{"formula": "diffusion of Al along the boundary of a Σ7 (321)[-111] symmetric tilt bicrystal of fcc Cu", "xc": "PBEsol", "remark": "the same calculation in r2SCAN missed its lab check", "segregation energy from the Cu lattice interior, most stable bulk site as reference (negative = stable segregation) [eV]": -0.18}